With ωB97M-V//ωB97X-D3(BJ), we obtain for the gas-phase dissociative electron attachment e⁻ + Ir(C5Me5) → Ir⁻ + C5Me5 (remark: not checked against measurements; a ground state's spin is unsure) a thermodynamic threshold energy at 0 K of 1.58 eV.
Calculations on the gas-phase dissociative ionization e⁻ + SbEt3 → SbEt2 + C2H5⁺ + 2 e⁻ with ωB97M-V//ωB97X-D3(BJ) (remark: not checked against measurements) yield a thermodynamic threshold energy at 0 K of 10.36 eV.